Computed values

## Rb2HgNpCl6 [R3]
r2SCAN+U results
E above hull: 103 meV atom⁻¹
crystal density: 3.34 g/cc

## Y3Ni2Sn4 [C2/m]
r2SCAN meta-GGA results
absorptive part ε<sub>2</sub> of the interband dielectric function averaged from 800 to 2500 nm: 26